r²SCAN+rVV10 predicts that SbSe6IF6 (P2/c, monoclinic) has a heat of formation of -1.3 eV per atom.

r2SCAN gives Sc2CoPd (P4/mmm, tetragonal) an intensity reflection coefficient at 450 nm of 43 %, an intensity reflection coefficient at 550 nm of 47 %, an intensity reflection coefficient at 633 nm of 55 % and an intensity reflection coefficient at 650 nm of 55 %.

r2SCAN gives BaAgZnF7 (P21/c, monoclinic) a n(F 2p) per atom summed over filled states of 5.7 and a band center ε_2p − E_VBM of occupied F states of -2.47 eV.

r2SCAN gives ZrCu2 (Cmcm, orthorhombic) a mean atoms-in-molecules (AIM) charge on Zr of 1.34 e and a mean atoms-in-molecules (AIM) charge on Cu of -0.67 e.

r2SCAN predicts that SrAg(SO4)2 (P-1, triclinic) has an electric field gradient (EFG) Vzz at sulfur nuclei of -1.36 ×10²¹ V/m², a S-site field-gradient asymmetry parameter of 0.64, a size of the S NMR quadrupolar coupling CQ of 2.28 MHz and a frequency of the uppermost S NQR line of 1.22 MHz.

r²SCAN+U predicts that brannerite-type MnV2O6 (C2/m, monoclinic) has a C44 of 51.7 GPa, a C55 of 48.9 GPa, a C66 of 59.0 GPa, a C15 of -9.4 GPa, a C25 of -28.5 GPa and a C35 of -40.9 GPa.

r2SCAN gives Y4ScS4 (I4/m, tetragonal) an optical absorption per unit volume of a small spherical particle in water between 400 and 700 nm of 40 μm²/μm³ and an optical absorption per unit volume of a small spherical particle in water between 700 and 1350 nm of 5.3 μm²/μm³.

r2SCAN gives ZnMn3N2 (P63/mmc, hexagonal) a size of the N NMR quadrupolar coupling CQ of 0.209 MHz and a frequency of the uppermost N NQR line of 0.165 MHz.

r²SCAN+U gives Na14Fe2O9 (P-1, triclinic) an electric field gradient (EFG) Vzz at iron nuclei of 19.1 ×10²¹ V/m² and a Fe-site field-gradient asymmetry parameter of 0.01.

r2SCAN predicts that SrPd2Al3 (P6/mmm, hexagonal) has an electric field gradient (EFG) Vzz at palladium nuclei of 5.79 ×10²¹ V/m², a Pd-site field-gradient asymmetry parameter of 0.62, a size of the Pd NMR quadrupolar coupling CQ of 92.4 MHz and a frequency of the uppermost Pd NQR line of 26.0 MHz.

r2SCAN gives PtAuF6 (P-1, triclinic) a C44 of 30.3 GPa, a C55 of 12.1 GPa, a C66 of 15.5 GPa, a C14 of 7.8 GPa, a C15 of 4.7 GPa and a C16 of -2.5 GPa.

r2SCAN gives NaLiGe4O9 (Pca21, orthorhombic) an electric field gradient (EFG) Vzz at sodium nuclei of 1.48 ×10²¹ V/m², a Na-site field-gradient asymmetry parameter of 0.19, a size of the Na NMR quadrupolar coupling CQ of 3.71 MHz, a frequency of the uppermost Na NQR line of 1.87 MHz, an electric field gradient (EFG) Vzz at lithium nuclei of -0.23 ×10²¹ V/m² and a Li-site field-gradient asymmetry parameter of 0.80.